Relaxed structures from a DFT study of the reaction O-SbCl2* + Sb(SiMe3)3 → O-SbCl(Sb(SiMe3)2)* + SiMe3Cl (ligand swap with a co-reactant; following O-H* + SbCl3 → O-SbCl2* + HCl; the grafted Sb is bonded to one O of the surface) on α-cristobalite SiO2(101) with 4.9 single silanols per nm²

They can include metastable forms and reference structures, such as a clean host or a free molecule. Learned potentials proposed many of the starting structures, and made any amorphous part.

A slab (C6ClH33O64Sb2Si34), relaxed in r2SCAN+rVV10 with the first 40 atoms held:
140
Lattice="12.8567 0 0 -2.0524 12.6918 0 0 0 30" pbc="T T F"
H 7.08 2.814 6
H 3.353 5.987 6
H -0.375 9.16 6
H 8.755 12.333 6
H 1.73 0.184 6.474
H 10.859 3.357 6.474
H 7.132 6.53 6.474
H 3.405 9.703 6.474
O 5.86 1.102 7.332
O 2.133 4.275 7.332
O 11.262 7.448 7.332
O 7.535 10.621 7.332
Si 6.589 2.542 7.355
Si 2.862 5.715 7.355
Si -0.866 8.888 7.355
Si 8.264 12.061 7.355
Si 2.254 0.294 7.843
O 9.266 0.518 7.774
Si 11.383 3.467 7.843
O 5.539 3.691 7.774
Si 7.656 6.64 7.843
O 1.812 6.864 7.774
Si 3.929 9.813 7.843
O 10.942 10.037 7.774
O 0 2.816 7.898
O 9.129 5.989 7.898
O 5.402 9.162 7.898
O 1.675 12.335 7.898
Si 5.232 0.017 8.345
O 2.383 1.84 8.29
Si 1.505 3.19 8.345
O 11.512 5.013 8.29
Si 10.634 6.363 8.345
O 7.785 8.186 8.29
Si 6.907 9.536 8.345
O 4.058 11.358 8.29
O 7.806 2.577 8.414
O 4.078 5.75 8.414
O 0.351 8.923 8.414
O 9.48 12.096 8.414
Si 10.775 11.235 8.847
Si 9.106 1.72 8.852
O 10.409 2.675 8.866
Si 5.378 4.894 8.852
O 6.682 5.847 8.865
Si 1.65 8.067 8.852
O 2.956 9.018 8.864
O -0.777 12.19 8.867
O 5.266 0.662 9.828
O 1.502 3.801 9.839
O 10.675 7.004 9.822
O 6.957 10.169 9.825
O 10.534 10.631 10.325
O 8.922 1.149 10.352
O 5.175 4.345 10.357
O 1.461 7.506 10.355
O 1.795 11.652 11.194
Si 4.618 0.382 11.28
Si 0.903 3.577 11.32
O 9.284 5.307 11.258
Si 10.048 6.735 11.276
O 5.587 8.451 11.257
Si 6.328 9.89 11.276
O 0.115 2.162 11.371
O 9 7.913 11.628
O 5.282 11.067 11.623
O 3.612 1.578 11.675
O -0.108 4.785 11.673
Si 11.099 10.789 11.83
Si 9.434 1.319 11.88
Si 5.715 4.506 11.875
Si 1.977 7.708 11.876
O -0.282 10.153 11.927
O 7.195 3.886 12.016
O 10.9 0.675 12.078
O 3.448 7.065 12.062
O -1.636 12.347 12.233
O 9.553 2.873 12.308
O 5.821 6.059 12.329
O 2.11 9.266 12.287
Si 1.219 10.621 12.311
O 5.791 0.353 12.402
Si 12.446 1.031 12.396
O 2.114 3.607 12.385
Si 8.727 4.256 12.362
O 11.213 6.77 12.39
Si 4.984 7.44 12.369
O 7.494 9.926 12.397
Si 5.076 12.211 12.748
O 8.387 0.526 12.826
Si 3.416 2.74 12.794
O 4.717 3.694 12.847
Si -0.316 5.934 12.8
Si 8.804 9.047 12.767
O 10.102 10.004 12.837
O 0.957 6.929 12.855
O 1.246 11.358 13.729
O 5.196 8.196 13.807
O -0.154 1.62 13.894
O 8.962 4.862 13.855
H 8.732 5.783 14.021
O 8.545 8.319 14.204
H 5.048 10.549 14.23
O 4.835 11.49 14.197
O 3.218 2.11 14.274
O -0.483 5.32 14.286
H 2.312 1.925 14.544
H 11.55 4.857 14.469
H 4.474 8.165 14.461
H 7.625 8.343 14.49
H -0.41 8.369 14.536
H 12.693 0.991 14.621
H -0.985 9.825 15.351
Sb 2.145 11.917 15.376
C -0.818 8.753 15.473
H 11.067 8.275 15.634
Sb 2.676 9.242 16.181
H 0.89 6.058 16.343
Cl -0.01 12.372 16.398
Si 0.331 8.417 16.904
C 0.55 6.59 17.232
H 5.509 11.324 17.248
H -0.407 6.151 17.532
H 6.067 9.691 17.613
H 1.266 6.417 18.04
C 5.487 10.532 18
H -0.388 10.328 18.328
Si 3.73 10.02 18.402
C -0.28 9.252 18.463
H 2.893 12.37 18.515
H -1.262 8.841 18.719
H 5.992 10.906 18.895
C 2.818 11.48 19.146
H 4.262 7.722 19.19
H 0.384 9.071 19.31
H 1.759 11.27 19.294
C 3.733 8.583 19.604
H 2.718 8.265 19.85
H 3.254 11.734 20.117
H 4.229 8.868 20.536

A slab (C6ClH33O64Sb2Si34), relaxed in r2SCAN+rVV10 with the first 40 atoms held:
140
Lattice="12.8567 0 0 -2.0524 12.6918 0 0 0 30" pbc="T T F"
H 7.08 2.814 6
H 3.353 5.987 6
H -0.375 9.16 6
H 8.755 12.333 6
H 1.73 0.184 6.474
H 10.859 3.357 6.474
H 7.132 6.53 6.474
H 3.405 9.703 6.474
O 5.86 1.102 7.332
O 2.133 4.275 7.332
O 11.262 7.448 7.332
O 7.535 10.621 7.332
Si 6.589 2.542 7.355
Si 2.862 5.715 7.355
Si -0.866 8.888 7.355
Si 8.264 12.061 7.355
Si 2.254 0.294 7.843
O 9.266 0.518 7.774
Si 11.383 3.467 7.843
O 5.539 3.691 7.774
Si 7.656 6.64 7.843
O 1.812 6.864 7.774
Si 3.929 9.813 7.843
O 10.942 10.037 7.774
O 0 2.816 7.898
O 9.129 5.989 7.898
O 5.402 9.162 7.898
O 1.675 12.335 7.898
Si 5.232 0.017 8.345
O 2.383 1.84 8.29
Si 1.505 3.19 8.345
O 11.512 5.013 8.29
Si 10.634 6.363 8.345
O 7.785 8.186 8.29
Si 6.907 9.536 8.345
O 4.058 11.358 8.29
O 7.806 2.577 8.414
O 4.078 5.75 8.414
O 0.351 8.923 8.414
O 9.48 12.096 8.414
Si 10.773 11.236 8.848
Si 9.104 1.718 8.853
O 10.409 2.672 8.865
Si 5.38 4.894 8.851
O 6.682 5.849 8.863
Si 1.652 8.067 8.857
O 2.955 9.02 8.862
O -0.778 12.189 8.867
O 5.251 0.668 9.826
O 1.516 3.785 9.846
O 10.67 7.001 9.825
O 6.953 10.184 9.816
O 10.511 10.648 10.327
O 8.901 1.146 10.351
O 5.201 4.332 10.354
O 1.48 7.511 10.367
O 9.28 5.276 11.227
O 5.503 8.485 11.192
Si 6.278 9.906 11.245
O 1.724 11.68 11.151
Si 4.577 0.393 11.269
O 0.057 2.163 11.346
Si 0.882 3.559 11.308
Si 10.012 6.72 11.265
O -0.112 4.792 11.633
O 8.954 7.89 11.609
O 5.245 11.095 11.579
O 3.586 1.606 11.662
Si 11.04 10.803 11.846
Si 9.383 1.309 11.888
Si 5.694 4.54 11.883
Si 1.95 7.743 11.904
O -0.341 10.172 11.955
O 10.85 0.67 12.096
O 7.17 3.934 12.113
O 3.424 7.138 12.162
O 9.518 2.865 12.306
O 5.797 6.102 12.279
O 2.05 9.31 12.28
Si 1.164 10.665 12.294
O -1.693 12.358 12.268
O 5.738 0.346 12.401
Si 12.392 1.047 12.396
O 2.048 3.572 12.424
Si 8.721 4.267 12.374
O 11.168 6.767 12.398
Si 4.979 7.489 12.368
O 7.435 9.918 12.376
Si 8.736 9.03 12.74
Si 5.02 12.197 12.743
O 8.328 0.523 12.83
Si 3.396 2.75 12.802
O 4.66 3.753 12.833
Si -0.352 5.93 12.758
O 0.9 6.946 12.847
O 10.024 10.004 12.823
O 1.223 11.467 13.674
O 8.941 4.98 13.827
O 5.248 8.228 13.801
O -0.211 1.686 13.878
H 6.164 8.193 14.116
H 9.843 4.937 14.173
O -0.692 5.232 14.195
O 8.359 8.315 14.158
H 4.92 10.468 14.158
O 4.775 11.426 14.164
O 3.279 2.136 14.293
H 8.707 7.427 14.3
H -0.216 4.424 14.414
H -0.103 1.064 14.606
H 2.458 1.706 14.557
H -1.111 8.274 14.841
H -1.38 9.911 15.444
Sb 2.018 11.804 15.433
C -1.335 8.86 15.736
Sb 2.253 9.048 16.024
H 10.527 8.571 16.089
Cl -0.205 12.471 16.225
H 0.145 6.135 16.613
H 5.512 10.592 16.87
H 5.756 8.852 17.037
Si -0.062 8.563 17.071
C -0.018 6.74 17.506
C 5.413 9.749 17.558
H -0.974 6.44 17.946
Si 3.643 9.554 18.143
H 0.77 6.509 18.226
H 6.085 9.928 18.403
H -0.443 10.626 18.416
H 3.292 12.011 18.422
C -0.452 9.554 18.611
H 3.777 7.16 18.814
H -1.45 9.283 18.97
C 3.117 11.121 19.033
C 3.507 8.094 19.31
H 2.061 11.104 19.306
H 0.257 9.341 19.414
H 2.493 7.985 19.7
H 3.702 11.241 19.95
H 4.18 8.229 20.162

A slab (C6ClH33O64Sb2Si34), relaxed in r2SCAN+rVV10 with the first 40 atoms held:
140
Lattice="12.8567 0 0 -2.0524 12.6918 0 0 0 30" pbc="T T F"
H 7.08 2.814 6
H 3.353 5.987 6
H -0.375 9.16 6
H 8.755 12.333 6
H 1.73 0.184 6.474
H 10.859 3.357 6.474
H 7.132 6.53 6.474
H 3.405 9.703 6.474
O 5.86 1.102 7.332
O 2.133 4.275 7.332
O 11.262 7.448 7.332
O 7.535 10.621 7.332
Si 6.589 2.542 7.355
Si 2.862 5.715 7.355
Si -0.866 8.888 7.355
Si 8.264 12.061 7.355
Si 2.254 0.294 7.843
O 9.266 0.518 7.774
Si 11.383 3.467 7.843
O 5.539 3.691 7.774
Si 7.656 6.64 7.843
O 1.812 6.864 7.774
Si 3.929 9.813 7.843
O 10.942 10.037 7.774
O 0 2.816 7.898
O 9.129 5.989 7.898
O 5.402 9.162 7.898
O 1.675 12.335 7.898
Si 5.232 0.017 8.345
O 2.383 1.84 8.29
Si 1.505 3.19 8.345
O 11.512 5.013 8.29
Si 10.634 6.363 8.345
O 7.785 8.186 8.29
Si 6.907 9.536 8.345
O 4.058 11.358 8.29
O 7.806 2.577 8.414
O 4.078 5.75 8.414
O 0.351 8.923 8.414
O 9.48 12.096 8.414
Si 9.105 1.719 8.85
Si 10.776 11.238 8.848
O 10.409 2.674 8.865
Si 5.379 4.893 8.855
O 6.682 5.847 8.864
Si 1.65 8.065 8.856
O 2.954 9.018 8.863
O -0.776 12.192 8.866
O 5.252 0.649 9.833
O 1.52 3.814 9.831
O 10.673 7.006 9.823
O 6.938 10.177 9.823
O 8.909 1.144 10.345
O 10.539 10.659 10.336
O 5.2 4.33 10.36
O 1.457 7.497 10.357
O 9.264 5.304 11.228
O 5.507 8.486 11.224
O 1.752 11.673 11.237
Si 4.606 0.386 11.289
O 0.088 2.164 11.305
Si 0.88 3.576 11.287
Si 10.015 6.738 11.265
Si 6.278 9.909 11.265
O -0.136 4.783 11.63
O 8.972 7.921 11.606
O 5.252 11.102 11.615
O 3.605 1.603 11.659
Si 9.409 1.328 11.873
Si 5.702 4.53 11.889
Si 1.948 7.705 11.889
Si 11.067 10.827 11.854
O -0.321 10.186 11.997
O 10.877 0.688 12.076
O 7.178 3.922 12.112
O 3.422 7.084 12.103
O 9.549 2.889 12.271
O 5.803 6.091 12.291
O 2.062 9.263 12.285
O -1.663 12.384 12.272
O 5.769 0.37 12.414
Si 12.416 1.072 12.378
O 2.061 3.603 12.389
Si 8.727 4.274 12.367
O 11.171 6.776 12.397
Si 4.962 7.467 12.368
O 7.444 9.923 12.387
Si 1.197 10.628 12.355
Si 8.755 9.052 12.745
O 8.358 0.559 12.826
Si 3.389 2.758 12.773
O 4.673 3.731 12.848
Si -0.363 5.921 12.762
O 0.912 6.906 12.845
O 10.036 10.04 12.828
Si 5.058 12.222 12.772
O -0.188 1.752 13.843
O 8.948 4.968 13.828
O 5.139 8.182 13.822
O 1.287 11.313 13.79
O 3.139 2.104 14.25
H 9.853 4.927 14.167
O -0.717 5.209 14.188
H 6.03 8.177 14.195
O 8.431 8.341 14.175
O 4.886 11.527 14.224
H 8.764 7.446 14.305
H 4.786 10.569 14.275
H 2.204 1.956 14.443
H -0.283 4.37 14.376
H -1.299 9.041 14.539
H -0.096 1.137 14.593
H 0.297 8.767 15.255
C -0.777 8.732 15.445
Sb 1.929 12.137 15.443
H -1.043 7.689 15.652
H 9.198 10.009 16.3
Cl 2.635 10.05 16.396
Sb -0.769 12.277 16.353
Si -1.254 9.789 16.907
C 9.754 9.725 17.194
H 9.456 8.705 17.456
H 2.905 2.613 17.663
H 9.448 10.382 18.012
H 1.208 2.868 18.068
H 0.718 9.255 18.323
C 2.134 2.4 18.407
C -0.364 9.218 18.45
H 4.359 0.084 18.687
Si 1.911 0.557 18.659
H -0.645 8.179 18.653
H 2.431 2.883 19.343
H -0.633 9.81 19.326
C 1.453 12.519 19.32
H 1.413 11.432 19.391
H 12.43 0.677 19.498
C 0.508 0.244 19.859
H -1.712 11.87 20.022
H 3.708 0.227 20.318
H 0.736 0.698 20.828

A slab (C6ClH33O64Sb2Si34), relaxed in r2SCAN+rVV10 with the first 40 atoms held:
140
Lattice="12.8567 0 0 -2.0524 12.6918 0 0 0 30" pbc="T T F"
H 7.08 2.814 6
H 3.353 5.987 6
H -0.375 9.16 6
H 8.755 12.333 6
H 1.73 0.184 6.474
H 10.859 3.357 6.474
H 7.132 6.53 6.474
H 3.405 9.703 6.474
O 5.86 1.102 7.332
O 2.133 4.275 7.332
O 11.262 7.448 7.332
O 7.535 10.621 7.332
Si 6.589 2.542 7.355
Si 2.862 5.715 7.355
Si -0.866 8.888 7.355
Si 8.264 12.061 7.355
Si 2.254 0.294 7.843
O 9.266 0.518 7.774
Si 11.383 3.467 7.843
O 5.539 3.691 7.774
Si 7.656 6.64 7.843
O 1.812 6.864 7.774
Si 3.929 9.813 7.843
O 10.942 10.037 7.774
O 0 2.816 7.898
O 9.129 5.989 7.898
O 5.402 9.162 7.898
O 1.675 12.335 7.898
Si 5.232 0.017 8.345
O 2.383 1.84 8.29
Si 1.505 3.19 8.345
O 11.512 5.013 8.29
Si 10.634 6.363 8.345
O 7.785 8.186 8.29
Si 6.907 9.536 8.345
O 4.058 11.358 8.29
O 7.806 2.577 8.414
O 4.078 5.75 8.414
O 0.351 8.923 8.414
O 9.48 12.096 8.414
Si 9.104 1.719 8.85
Si 10.776 11.238 8.846
O 10.409 2.672 8.865
Si 5.379 4.894 8.853
O 6.683 5.847 8.864
Si 1.648 8.066 8.852
O 2.956 9.015 8.865
O -0.776 12.192 8.866
O 5.259 0.655 9.832
O 1.54 3.801 9.837
O 10.649 7.002 9.827
O 6.967 10.158 9.829
O 8.904 1.132 10.341
O 10.544 10.657 10.332
O 5.191 4.343 10.359
O 1.428 7.506 10.353
O 5.557 8.448 11.236
O 1.809 11.626 11.201
Si 4.621 0.362 11.287
O 0.1 2.145 11.301
Si 0.909 3.548 11.294
O 9.294 5.284 11.264
Si 10.024 6.729 11.287
Si 6.327 9.871 11.275
O -0.105 4.757 11.632
O 5.288 11.063 11.604
O 3.605 1.552 11.689
O 8.981 7.901 11.665
Si 11.095 10.818 11.842
Si 9.42 1.304 11.864
Si 5.704 4.519 11.887
Si 1.947 7.682 11.876
O 10.889 0.658 12.048
O 3.418 7.036 12.03
O -0.29 10.175 11.952
O 7.18 3.9 12.07
O 9.547 2.859 12.274
O 5.793 6.071 12.332
O 2.077 9.232 12.315
Si 1.221 10.61 12.327
O -1.632 12.376 12.264
O 5.794 0.338 12.408
Si 12.424 1.048 12.359
O 2.075 3.548 12.411
Si 8.722 4.247 12.377
O 11.212 6.763 12.385
Si 4.945 7.445 12.353
O 7.474 9.889 12.412
Si 5.079 12.19 12.743
O 8.387 0.512 12.825
Si 3.413 2.719 12.804
O 4.684 3.708 12.835
Si -0.342 5.89 12.761
Si 8.811 9.053 12.8
O 10.078 10.05 12.829
O 0.936 6.879 12.855
O 1.278 11.36 13.738
O -0.214 1.728 13.833
O 5.108 8.226 13.776
O 8.86 4.896 13.859
H 9.754 5.055 14.186
O -0.686 5.184 14.188
H 5.119 10.523 14.222
O 4.835 11.448 14.181
O 3.274 2.118 14.301
H -0.319 4.307 14.342
O 8.69 8.427 14.287
H 8.027 7.743 14.42
H 4.403 8.151 14.441
H -0.445 8.417 14.491
H 12.589 1.14 14.593
H 2.438 1.718 14.56
H -0.936 9.933 15.245
C -0.853 8.856 15.403
Sb 2.197 11.873 15.391
H 10.993 8.46 15.538
Sb 2.621 9.192 16.226
H 0.702 6.109 16.294
Cl 0.037 12.434 16.372
Si 0.221 8.475 16.876
C 0.344 6.632 17.181
H 5.399 11.356 17.277
H -0.645 6.231 17.424
H 5.997 9.73 17.599
H 1.015 6.406 18.013
C 5.408 10.549 18.014
H -0.438 10.403 18.303
C -0.406 9.32 18.422
Si 3.67 9.995 18.443
H -1.424 8.972 18.627
H 2.739 12.312 18.564
H 5.922 10.918 18.906
H 4.261 7.709 19.23
C 2.735 11.428 19.206
H 0.207 9.081 19.293
H 1.694 11.177 19.411
C 3.718 8.56 19.645
H 2.712 8.222 19.904
H 3.208 11.713 20.151
H 4.218 8.861 20.57
